We ran r²SCAN on r²SCAN+rVV10 geometries on a freestanding (1̄11)-oriented monoclinic Hf₀.₅Zr₀.₅O₂ (P21/c) thin film with a thickness of 6 cation layers (Hf and Zr in alternate planes, 2×1 cell, bare, doped with 2 Y for Hf and 1 O vacancy per 88 Å² cell, dopants in the outermost cation layer) (remark: the same calculation in r2SCAN+rVV10 missed its lab check) and found that its segregation energy of Y dopants from mid-film sites (negative if energetically favourable) is -1.154 eV per Y.
We ran r²SCAN+rVV10 on a freestanding (1̄11)-oriented monoclinic ZrO₂ (P21/c) thin film with a thickness of 6 cation layers (2 Y_Zr and 1 V_O in a bare 2×1 cell of 89 Å², dopants in the first subsurface cation layer) (remark: this method missed its lab check; includes a move of the O vacancy to the surface) and found that its segregation energy of Y dopants from mid-film sites (negative if energetically favourable) is -0.344 eV per Y.